{"compound": "Ca₃Au₂As", "space_group": "P-3m1, No. 164", "method": "r²SCAN", "interband imaginary permittivity ε″ at 0.5 eV": 41, "interband imaginary permittivity ε″ at 0.75 eV": 17, "interband imaginary permittivity ε″ at 1 eV": 19, "interband imaginary permittivity ε″ at 1.25 eV": 19, "interband imaginary permittivity ε″ at 1.5 eV": 10, "interband imaginary permittivity ε″ at 2 eV": 19}